DFT results

FeSi-type AlPd, +1% (001) biaxial strain | MEAM (force field) | wavenumber of the lowest-lying optical phonon at the Brillouin zone centre (negative if imaginary) 87.88 cm⁻¹
Pd2Ti2GeSi (R3m) | GGA-PBEsol | wavenumber of the lowest-lying optical phonon at the Brillouin zone centre (negative if imaginary) 65.04 cm⁻¹
SrMgZn2F8 (Cmmm) | r²SCAN | wavenumber of the lowest-lying optical phonon at the Brillouin zone centre (negative if imaginary) -35.90 cm⁻¹ | direction-averaged optical dielectric constant 2.194 | directionally averaged long-wavelength refractive index 1.481
NiPdF6 (R-3) | MACE-MPA-0 (machine-learned potential) | wavenumber of the lowest-lying optical phonon at the Brillouin zone centre (negative if imaginary) 123.3 cm⁻¹
Pd4Ag4Ge (I4/mmm), cell parameters taken from Cu4Ag4Ge | MACE-MPA-0 (machine-learned potential) | wavenumber of the lowest-lying optical phonon at the Brillouin zone centre (negative if imaginary) 85.17 cm⁻¹
YGaAl3N5 (Imm2) | GGA-PBEsol | wavenumber of the lowest-lying optical phonon at the Brillouin zone centre (negative if imaginary) 87.42 cm⁻¹ | direction-averaged optical dielectric constant 5.697 | directionally averaged long-wavelength refractive index 2.387
Bi2Te2SeS (P-1) | r²SCAN | wavenumber of the lowest-lying optical phonon at the Brillouin zone centre (negative if imaginary) 34.86 cm⁻¹
IrTaHf2 (P4/mmm), cell parameters taken from Hf2TaNi | optPBE-vdW | wavenumber of the lowest-lying optical phonon at the Brillouin zone centre (negative if imaginary) 102.0 cm⁻¹
Ta2Mg2O7 (C2/m) | GGA-PBEsol | wavenumber of the lowest-lying optical phonon at the Brillouin zone centre (negative if imaginary) 29.41 cm⁻¹ | direction-averaged optical dielectric constant 3.547 | directionally averaged long-wavelength refractive index 1.883
Zr3MgN (Pmmm), -1.2% (100) biaxial strain | HSE | wavenumber of the lowest-lying optical phonon at the Brillouin zone centre (negative if imaginary) 152.9 cm⁻¹
Cu3NbTi2 (P-6m2) | GGA-PBEsol | wavenumber of the lowest-lying optical phonon at the Brillouin zone centre (negative if imaginary) 52.65 cm⁻¹
ZrMgLi2Se4 (P2/m) | PET-OMAD-S+D3(BJ) (machine-learned potential) | wavenumber of the lowest-lying optical phonon at the Brillouin zone centre (negative if imaginary) 64.81 cm⁻¹
YCaAsS (R3m) | GGA-PBEsol | wavenumber of the lowest-lying optical phonon at the Brillouin zone centre (negative if imaginary) 141.0 cm⁻¹ | orientation-averaged phonon thermal conductivity at 300 K 7.878 W/m-K | κ_ph(300 K) perpendicular to the c axis 8.663 W/m-K | lattice thermal conductivity parallel to c (300 K) 6.308 W/m-K | orientation-averaged phonon thermal conductivity at 300 K for isotopically pure material 7.986 W/m-K
ordered Ge0.375Si0.625 (R3m) | GGA-PBEsol | wavenumber of the lowest-lying optical phonon at the Brillouin zone centre (negative if imaginary) 58.33 cm⁻¹
Pb3Mg2S3Se2 (R-3m), biaxially strained by +2% in the (10-10) plane, cell otherwise fixed | GGA-PBEsol | wavenumber of the lowest-lying optical phonon at the Brillouin zone centre (negative if imaginary) 31.77 cm⁻¹
Gd2AsN (P4/mmm) | HSE | wavenumber of the lowest-lying optical phonon at the Brillouin zone centre (negative if imaginary) -183.2 cm⁻¹